Calculated properties

Compound & Space group & Theory & G-modulus [GPa] & Modulus of elasticity [GPa] \\
\hline
NaLi2Ti4Ga5 & P4/nmm & r²SCAN+rVV10 & 22 & 53 \\